Computed values

r2SCAN ΔSCF on r2SCAN+rVV10 geometries predicts that a Cl atom (in Cl3Si; bonded to Si; one of 3 alike) of the adsorbed product of the step Ge-H* + SiCl4 → Ge-SiCl3* + HCl on H–Ge(100)(2×1) with one Ge–H bond per dimer atom (surface coverage 0.78 nm⁻²) (remark: not checked against measurements; the product may have lower forms) has a chemical shift ΔE_b of the chlorine 2p3/2 binding energy relative to chlorine bonded to silicon in SiCl4 vapour of -2.37 eV, an initial-state contribution to the chlorine 2p3/2 chemical shift from chlorine bonded to silicon in SiCl4 vapour of -0.46 eV and a final-state contribution to the Cl 2p3/2 core-level shift relative to Cl bonded to Si in gas-phase SiCl4 of -1.91 eV.